First-principles data

atomic Cu adsorbed on Al-terminated θ-CuAl2(001) precovered with 4.1 CH3 per nm², periodic surface cell of 1.46 square nanometres by rev-vdW-DF2 (remark: the surface itself rearranges; an adsorbed atom has sunk below the surface) -> shortest bond from adsorbate Cu to surface Al 2.37 Å, shortest bond from adsorbate Cu to surface Cu 2.58 Å